Simulation summary

* Mg5ZnS4TeSe (Pm): PBEsol hole mass (harmonic mean over directions) 0.515 m_e
* MgCrGaO4 (Imma): r²SCAN (remark: not the ground state) hole mass (harmonic mean over directions) 2.368 m_e, largest spin moment on one atom 2.862 μB, median energy of the optical transitions 7.921 eV
* CaInAlF6 (P312): PBEsol hole mass (harmonic mean over directions) 1.589 m_e, shear modulus (Hill average) 10.36 GPa, Young's modulus (Hill average) 28.23 GPa, elastic constant C11 74.07 GPa, elastic constant C12 53.30 GPa
* C$_{10}$H$_8$I$_2$N$_2$Pt (C2/c, No. 15), at p = 1 GPa: r²SCAN+D3(BJ)-ATM hole mass (harmonic mean over directions) 2.514 m_e